DFT results

TiSnS4, sheet, on the lattice of ZrSnS4 by rev-vdW-DF2 → EA 6.54 eV